First-principles data

r2SCAN with spin-orbit coupling predicts that Ba3PbS (Pm-3m) has an E_inv (r2SCAN, negative for inverted bands) of -0.56 eV.

r2SCAN, for the best-conducting or the mean polarisation predicts that PdAsSe (P213) has a lowest plasmon energy (best-conducting or mean polarization) of 19.88 eV.

the Bethe-Salpeter equation (on r2SCAN's bands) gives LiSr2TcH6 (Fm-3m) a BSE binding energy of the lowest singlet exciton of 0.898 eV, an E(first non-dark singlet) − E(S_1) of 703 meV and an energy of the lowest singlet exciton relative to the lowest triplet of 244.0 meV.

r2SCAN+rVV10 predicts that ZnGeTe2 (P3m1) has a net magnetization of 0.00 μB/atom.

DFT-PBEsol predicts that Th2SbTe (R-3m) (wavelength: 800, thickness: 10) has a lowest principal plasma energy of 4.72 eV, a ratio of the two largest principal plasma energies (smaller/larger) of 1, a 800 nm reflectivity of 58 %, a LSPR quality factor −ε′/ε″ (λ = 800 nm) of 0.82, a CIELAB L* of 59 and a CIELAB red–green component of 0.00.

DFT-HSE06 predicts that RbAg3Nb4O12 (Pm) has a theoretical band gap of 3.22 eV.

PBEsol, of the electrons alone, at long wavelengths predicts that LiCaF3 (Pm-3m) has an optical index n of 1.578 and a Δn of 0.000.

r2SCAN+rVV10 predicts that YP8I3 (P-1) has a net magnetization of 0.00 μB/atom.